1. Li2RhO3 (space group C2/m), double counting: following, kelvin: 600: PBEsol+DMFT at 600 K, paramagnetic DMFT bandgap E_g in the PM phase 0.0 eV, DMFT mass renormalization 1.8, DMFT-calculated electronic heat capacity coefficient per f.u. 30.4 mJ/(mol K²), largest persistent on-site moment along one axis in the paramagnetic DMFT solution 0.6 μB, largest DMFT instantaneous on-site magnetic moment (z component) 1.40 μB